First-principles data

According to r2SCAN meta-GGA, CeGa6 (No. 125) has a unscreened plasma energy of free electrons of 3.46 eV, a least unscreened plasma energy over polarisations of 2.09 eV, a lowest plasmon of 13.95 eV, a sunlight absorbed by an opaque piece of 38 %, a daylight through a 10 nm film of 13 % and a width of hyperbolic range of 0.00 eV.
According to r²SCAN shifted to the HSE06 gap, IrAsSe (No. 198) has a refractive index at long wavelengths of 3.73, an electronic permittivity of 13.9, a refractive index at 589 nm of 4.29, an onset of direct absorption at 1 per μm of 2.53 eV, a theoretical onset above band gap of 0.41 eV and an onset of direct absorption at 10 per μm of 2.70 eV.
At the r²SCAN+rVV10 level, TlPdPS4 (I4/mcm) shows an electron density of states mass of 1.6 m_e, an effective density of conduction states at 300 K of 4.9e+19 per cm³, a distance to the next conduction band of 0.00 eV, a hole mass of 0.68 m_e, a hole density of states mass of 0.72 m_e and an effective density of valence states at 300 K of 1.5e+19 per cm³.
At the r2SCAN meta-GGA level, BaAg2SnF8 (No. 10) shows a mean Bader charge (Ag) of 0.80 e, a mean Bader charge (Ba) of 1.73 e, a mean Bader charge (Sn) of 2.82 e and a mean Bader charge (F) of -0.77 e.
At the r2SCAN meta-GGA level, NbCo4Ir (No. 216) shows a states at Fermi level with spin-orbit coupling of 0.77 per eV per atom and a cohesive energy with spin-orbit coupling of 5.39 eV/atom.
According to r2SCAN meta-GGA, W8Fe (No. 139) has a net magnetic moment of 0.00 μB per atom.
At the r2SCAN meta-GGA level, LiYbSe2 (No. 194) shows a sizes of spin moments (with spin-orbit coupling, Yb) of 0.56 μB.
According to r²SCAN + spin-orbit coupling, SrCdAsF (No. 129) has a valence spin splitting of 0.00 meV, a valence spin splitting coefficient α of 0.00 eV Å, a conduction spin splitting of 0.00 meV and a conduction spin splitting coefficient α of 0.00 eV Å.
According to r2SCAN meta-GGA, SrPtCuAl5 (No. 44) has a bulk modulus of 88 GPa.
According to r2SCAN meta-GGA, BaSr14La (No. 123) has a magnetisation of 0.010 T and a spin polarisation at Fermi level of 19 %.
According to r2SCAN meta-GGA, Rh3SnB (P4/mbm) has a reflectance (450 nm) of 49 %, a reflectance (550 nm) of 58 %, a reflectance (633 nm) of 59 % and a reflectance (650 nm) of 59 %.
At the r2SCAN meta-GGA level, recoil-free γ-ray resonance absorption by iridium-193 in Y2NiIr3Ga4 (No. 115) shows a mean isomer shift against Ir metal of 0.89 mm/s.
At the r2SCAN meta-GGA level, Rb2BaPuF8 (I-4m2) shows an energy above hull of 1 meV/atom, a cohesive energy of 4.87 eV/atom, a density of 5.22 g/cm³ and a formation energy with spin-orbit coupling of -3.734 eV/atom.
At the r2SCAN meta-GGA level, HfNbFe2 (No. 225) shows a nearest neighbours (Hf–Fe) of 2.69 Å and a nearest neighbours (Nb–Fe) of 2.69 Å.
According to r²SCAN+rVV10, Cu2BeSnTe4 (No. 82) has a theoretical least direct gap of 0.48 eV and a theoretical band gap with spin-orbit coupling of 0.09 eV.
According to r²SCAN+U, Na2MoReO6 (No. 14) has a mean Bader basin volume (Na) of 8.0 Å³, a mean Bader basin volume (Mo) of 10.9 Å³, a mean Bader basin volume (Re) of 8.9 Å³ and a mean Bader basin volume (O) of 13.0 Å³.
According to r2SCAN meta-GGA, Ni17S18 (No. 166) has a net magnetic moment of 0.04 μB per atom.
According to r2SCAN meta-GGA, ordered Ta0.5Nb1.5Se3 (No. 182) has an electrons per atom (filled shells, Ta 5d) of 4.0, a band centre from the valence band top (filled shells, Ta 5d) of -3.02 eV, an electrons per atom (filled shells, Nb 4d) of 4.3, a band centre from the valence band top (filled shells, Nb 4d) of -3.14 eV, an electrons per atom (filled shells, Se 4p) of 4.3 and a band centre from the valence band top (filled shells, Se 4p) of -4.34 eV.
At the r2SCAN meta-GGA level, DyCrB4 (No. 55) shows a volume of 9.8 Å³ per atom.
According to r2SCAN meta-GGA, Ba5Ir2 (No. 15) has a states at the Fermi level of 0.61 per eV per atom.
According to r2SCAN meta-GGA, ScZr5C6 (C2/m) (remark: metallic, and in good metals electrons carry most of the heat) has a bulk over shear modulus of 1.43, a longitudinal sound speed of 8.31 km/s, a transverse sound speed of 5.00 km/s, a mean sound speed of 5.53 km/s, a Debye temperature of 700 K and a minimum lattice thermal conductivity of 1.8 W/(m K).
At the r2SCAN meta-GGA level, Sr2Cu4Ge3Sb (No. 115) shows a nearest neighbours (Cu–Ge) of 2.45 Å, a nearest neighbours (Cu–Sb) of 2.61 Å and a nearest neighbours (Sr–Cu) of 3.26 Å.
According to r2SCAN meta-GGA, Y5Cu2Au (No. 140) has a net spin moment (with spin-orbit coupling) of 1.49 μB per formula unit.
At the r2SCAN meta-GGA level, SrAuSn2 (No. 11) shows an elastic constant (C11) of 67.6 GPa, an elastic constant (C12) of 38.6 GPa, an elastic constant (C13) of 36.4 GPa, an elastic constant (C22) of 85.0 GPa, an elastic constant (C23) of 48.3 GPa and an elastic constant (C33) of 108 GPa.